When Tl4OTe (P2_1/m) is calculated with r2SCAN+rVV10, the αs (opaque sample) is 61 %, the daylight transmittance of a 10 nm film is 30 %, the energy width ΔE of the hyperbolic window is 0.00 eV and the avg. Im ε_inter for λ from 800 to 2500 nm is 2.3.
We ran DFT-r2SCAN on Y2NiRh4B4 (Fmmm) and found that its absorptive part of the interband relative permittivity at 3 eV is 9.9 and its absorptive part of the interband relative permittivity at 5 eV is 9.0.
When FeCo2Ir (P4/mmm) is calculated with DFT-r2SCAN, the log-log slope of magnetic moment versus volume is 0.39 and the hydrostatic bulk modulus is 227 GPa.
We ran DFT-r2SCAN on Mg2Ga5 (C2/m) and found that its lightness in the CIE L*a*b* color space is 95, its CIE a* is 0.00, its CIELAB yellow-blue coordinate b* is -1 and its chroma in the CIE L*a*b* colour space is 1.
We ran r2SCAN+rVV10 on LiHgInBr4 (C2/m) and found that its occupation n_5d per Hg atom is 10, its DOS-weighted average of E − E_VBM over occupied Hg 5d states is -4.23 eV, its occupation n_5s per In atom is 0.9, its DOS-weighted average of E − E_VBM over occupied In 5s states is -6.89 eV, its occupation n_5p per In atom is 1.5 and its occupation n_4p per Br atom is 5.4.
We ran DFT-r2SCAN on Sr6Ag2Al (Fmmm) and found that its DOS at EF is 0.69 per eV per atom.
When MgSn2F6 (P21/c) is calculated with DFT-r2SCAN, the energy above the convex hull is 27 meV/atom, the cohesive energy per atom is 4.36 eV/atom, the mass per unit volume is 3.73 g/cc and the E_form (SOC) is -2.849 eV/atom.
When Hf2NiPd3 (P4mm) is calculated with DFT-r2SCAN, the lightness in the CIE L*a*b* color space is 68, the CIE a* is 2, the CIELAB yellow-blue coordinate b* is 0.00 and the chroma in the CIE L*a*b* colour space is 2.
When ordered Cs0.5Rb0.5AuSe (Amm2) is calculated with r2SCAN+rVV10, the occupation n_4p per Se atom is 4.9 and the DOS-weighted average of E − E_VBM over occupied Se 4p states is -2.41 eV.
When MgPt2AuO6 (Cmmm) is calculated with DFT-r2SCAN, the DOS(EF) (with SOC) is 0.26 per eV per atom.
When SrCuSi (P6_3/mmc) is calculated with DFT-r2SCAN, the nearest-neighbour Cu–Si distance is 2.36 Å and the nearest-neighbour Sr–Cu distance is 3.33 Å.
We ran DFT-r2SCAN on Ca2YCu4Ge4 (Immm) and found that its E_form is -0.51 eV/atom.
When the Mössbauer signal from 237Np nuclei in Rb2NpBr4Cl2 (C2/m) is calculated with DFT-r2SCAN, the isomer shift at Np nuclei (NpAl2 standard) is -3 mm/s.
When ordered Y3SiTe0.5S1.5 (C2/m) is calculated with DFT-r2SCAN, the Vzz at the Si nucleus is 0.23 ×10²¹ V/m², the EFG asymmetry parameter η at the Si site is 0.26, the Vzz at the Te nucleus is 4.34 ×10²¹ V/m² and the EFG asymmetry parameter η at the Te site is 0.50.
We ran DFT-HSE06 on MnSiO3 (C2/c) and found that its maximum absolute local magnetic moment on Mn (atomic-sphere integration) is 4.25 Bohr magnetons.
We ran r2SCAN+U on V2OF5 (P1) and found that its effective density of states at the valence band edge at 300 K is 7.5e+20 per cm³, its splitting between the top valence band and the next same-spin band is 0.00 eV and its magnitude of the VBM offset between spin channels is 2.82 eV.